First-principles data

1. vacancy on an O site near the interface of SiO2 with polar-face 4H-SiC (structure model 3), 0.6 Å into the amorphous SiO2 from interface 2, the C face, (000-1), of 4H-SiC against SiO2, total charge 0, reaction: Si-C + HF → Si-F + H-C: HSE06 (remark: one path at one site in one model; an end point may not be fully relaxed; may include a change elsewhere in the stack; not checked against measurements) energy of the reaction-path starting point relative to the neutral site and HF at infinite separation 0.05 eV, transition-state energy relative to the isolated neutral site and gas-phase HF 2.62 eV, ΔEFS vs. neutral site + HF(g) -0.71 eV